DFT results

Formula; Symmetry; System; Functional; Remark; Result
CsAg2VS4; Ama2; -; r2SCAN+rVV10; -; "shear elastic modulus 6 GPa; tensile modulus 17 GPa"
Hf1 Lu3 O12 V4; P21/m; neutral O vacancy; DFT (r2SCAN); -; change in total cell magnetization due to one vacancy 0.21 μ_B
Ga1 In1 Ti6; Fm-3m; -; DFT (r2SCAN); -; ΔEf -0.2 eV/atom
(112) Co1 Cr1 O4 surface; Cmcm; on: anion; r2SCAN+U; -; H adsorption energy at an anion site -0.74 eV
α-BiNbO4; -; -; hybrid DFT (HSE06); -; net spin moment 0.0 μB per atom
Cu3 S3 Sc1; R-3; -; DFT (r2SCAN); -; net spin moment 0.0 μB per atom
Ga12 O19 Sr1; P63mc; -; DFT (r2SCAN); -; "shear elastic modulus 83 GPa; tensile modulus 217 GPa"
Be7 C4 N14 Si11; Pmc21; -; hybrid DFT (HSE06); -; ΔEf -1.0 eV/atom
Bi1 Cl4 Fe1; C2/m; -; DFT (r2SCAN); -; ΔEf -1.0 eV/atom
C6 Ca2 Cl1 K1 Zn2; P3m1; -; r2SCAN+rVV10; -; cell volume per atom 17 A^3/atom
Al12 Gd12 O41 Sr6; Cm; -; DFT (r2SCAN); the magnetic order is undecided; net spin moment 0.0 μB per atom
Ac3 Cs1 Sb2 Te2; R-3m; -; r2SCAN+rVV10; -; "shear elastic modulus 21 GPa; tensile modulus 53 GPa"